{"formula": "amorphous phase of InGaZnO4 (3 K/ps quench)", "case": "Ga atom (neighbours O at 1.89, 1.90, 1.96 and 2.30 Å; nearest metal Zn at 2.78 Å; 1.51 Å from the defect) with the most spin in its sphere at an O vacancy (charge +1; the missing O was bonded to 1 Ga and 2 Zn; nearest metals Ga at 1.5 Å, Zn at 2.0 Å, Zn at 2.0 Å, Ga at 2.9 Å and Ga at 3.0 Å)", "xc": "DFT-r2SCAN", "remark": "not checked against measurements; a learned potential made the glass; this method's Ga and In couplings were 30 to 70% too small in two measured radicals; the isotropic part lacks core polarization; this form is never the stable one in HSE06", "Fermi contact term of the ⁶⁹Ga nucleus [MHz]": 1911, "⁶⁹Ga principal hyperfine coupling (smallest in magnitude) [MHz]": 1848, "principal ⁶⁹Ga HFCC (middle in magnitude) [MHz]": 1852, "largest-magnitude principal component of the gallium-69 hyperfine interaction [MHz]": 2035}